Calculations on an orthorhombic iridium monosilicide (010) contact on trigonal silica (10-10), fit 2 with r2SCAN+rVV10 with HSE06 band edges (remark: this method failed a lab check: a barrier's change between two metals on one substrate) yield a Schottky barrier height for electrons of 3.70 eV and a Schottky barrier height for holes of 4.16 eV. Calculations on R-3m NaLuS2(0001) on P63/mmc BN(0001) with r2SCAN+rVV10 yield a W_sep of 0.295 J m⁻², a smallest cross-interface atomic separation of 2.69 Å and an interface dipole of -0.0766 eV. With r2SCAN+rVV10, we obtain for the AlB2-type yttrium disilicide (10-10)/cubic iron monosilicide (100) interface (remark: this method failed a lab check: work of separation) a W_sep of 3.14 J m⁻². With a dielectric-dependent hybrid+SOC, we obtain for β-In0.25Ga1.75O3/β-Al0.25In0.5Ga1.25O3 on β-Al0.5In0.5GaO3(010) a conduction-band offset (β-Al₀.₂₅In₀.₅Ga₁.₂₅O₃ minus β-In₀.₂₅Ga₁.₇₅O₃) of -0.0238 eV, a calculated bandgap of β-In₀.₂₅Ga₁.₇₅O₃ of 4.71 eV and a calculated bandgap of β-Al₀.₂₅In₀.₅Ga₁.₂₅O₃ of 4.56 eV. With r2SCAN+rVV10 with HSE06 band edges, we obtain for a hexagonal aluminum nitride (0001)A/hexagonal tungsten disulfide (0001) heterostructure a valence-band offset (AlN minus WS₂) of -0.606 eV and a conduction-band offset (AlN minus WS₂) of 3.53 eV. Calculations on Ta₃Lu in contact with amorphous silica with r²SCAN (remark: a learned potential made the glass) yield a WF_eff of 3.45 eV, a separated-electrode WF of 3.04 eV and an unrelaxed work of adhesion of 2.92 J m⁻². Calculations on the tetragonal molybdenum dioxide (100)/fcc copper (111) interface, fit 4 with r2SCAN+rVV10 yield a W_sep of 0.954 J m⁻², a smallest cross-interface atomic separation of 1.98 Å and a contact potential across the interface of 1.42 eV. Calculations on an orthorhombic Ag₃Sn (100) contact on cubic boron arsenide (111)A, fit 2 with r2SCAN+rVV10 with HSE06 band edges (remark: this method failed a lab check: a barrier's change between two metals on one substrate) yield a Schottky barrier height for electrons of 1.30 eV and a Schottky barrier height for holes of 0.452 eV. Calculations on the half-Heusler niobium iron antimonide (110)/half-Heusler lithium zinc nitride (110) interface with r2SCAN+rVV10 yield a W_sep of 2.22 J m⁻², a smallest cross-interface atomic separation of 1.96 Å and an interface dipole of 1.48 eV. Calculations on the cubic hafnium oxide (110)/cubic RuGe (110) interface with r2SCAN+rVV10 yield a W_sep of 1.34 J m⁻², a smallest cross-interface atomic separation of 1.84 Å and an interface dipole of -1.04 eV. With r2SCAN+rVV10 with HSE06 band edges, we obtain for PtTeS on PdS2 (remark: this method failed a lab check: barrier for holes) a valence-band offset (PdS₂ minus PtTeS) of 0.0760 eV. Calculations on I-42d CaGeN2(110) on Fd-3m Si(110), fit 2 with r2SCAN+rVV10 with HSE06 band edges yield a valence-band offset (CaGeN₂ minus Si) of -1.10 eV and a conduction-band offset (CaGeN₂ minus Si) of 1.80 eV. With r2SCAN+rVV10 with HSE06 band edges, we obtain for R-3m PdCoO2(0001) on Cmc21 Zn2PN3(100) (remark: this method failed a lab check: a barrier's change between two metals on one substrate) a Schottky barrier height for electrons of 2.27 eV and a Schottky barrier height for holes of 1.94 eV. With r2SCAN+rVV10 with HSE06 band edges, we obtain for a cubic YMg (110) contact on orthorhombic calcium zirconate (010) (remark: this method failed a lab check: a barrier's change between two metals on one substrate) a Schottky barrier height for electrons of 0.900 eV and a Schottky barrier height for holes of 4.73 eV. Calculations on the rhombohedral GST124 (0001)/rhombohedral CaPdF₆ (01-12) interface with r2SCAN+rVV10 yield a W_sep of 0.305 J m⁻², a smallest cross-interface atomic separation of 2.76 Å and an interface dipole of -1.24 eV. With r2SCAN+rVV10, we obtain for the rhombohedral MgPdF₆ (01-12)/monoclinic calcium orthovanadate (100) interface a W_sep of 1.02 J m⁻², a smallest cross-interface atomic separation of 1.97 Å and an interface dipole of 0.740 eV. With r2SCAN+rVV10, we obtain for the orthorhombic dicobalt silicide (101)/cubic lithium selenide (111) interface a smallest cross-interface atomic separation of 2.41 Å and an interface dipole of 2.65 eV. With r2SCAN+rVV10, we obtain for the fcc copper (111)/MAX-phase Zr₂InN (10-10) interface, fit 3 a W_sep of 1.90 J m⁻², a smallest cross-interface atomic separation of 2.54 Å and a contact potential across the interface of 1.18 eV. Calculations on the tetragonal potassium tetrafluoroaluminate (001)/rhombohedral alumina (01-12) interface with r2SCAN+rVV10 yield a W_sep of 0.436 J m⁻², a smallest cross-interface atomic separation of 2.44 Å and an interface dipole of -2.29 eV. With r2SCAN+rVV10, we obtain for Fm-3m Co2MnGa(110) on Fm-3m Ag(110) a W_sep of 2.58 J m⁻², a smallest cross-interface atomic separation of 2.58 Å and a contact potential across the interface of 0.509 eV. Calculations on PtSc in contact with amorphous silica with r²SCAN (remark: a learned potential made the glass) yield a WF_eff of 3.64 eV, a separated-electrode WF of 3.11 eV and an unrelaxed work of adhesion of 1.75 J m⁻². Calculations on P212121 BaSiO3(001) on P-3m1 CaMg2Bi2(0001), fit 2 with r2SCAN+rVV10 yield a W_sep of 0.829 J m⁻², a smallest cross-interface atomic separation of 1.95 Å and an interface dipole of -1.96 eV. With r2SCAN+rVV10, we obtain for the orthorhombic La₂TiO₅ (001)/cubic silicon (110) interface a W_sep of 1.84 J m⁻², a smallest cross-interface atomic separation of 1.68 Å and an interface dipole of -2.76 eV. Calculations on the monoclinic lanthanum tantalate (001)/trigonal silica (10-10) interface with r2SCAN+rVV10 yield a smallest cross-interface atomic separation of 1.60 Å.